rock-salt lanthanum arsenide / r2SCAN / modulus of rigidity (Hill average) 44.07 GPa / E_VRH 109.2 GPa / elastic stiffness constant C11 158.4 GPa / elastic stiffness constant C12 25.47 GPa / elastic stiffness constant C44 33.27 GPa / ν_VRH 0.239